Simulation summary

Nb3V8Pt [R3m]
functional: r2SCAN
avg. Bader charge (Nb): 0.53 e
avg. Bader charge (V): 0.03 e
avg. Bader charge (Pt): -1.86 e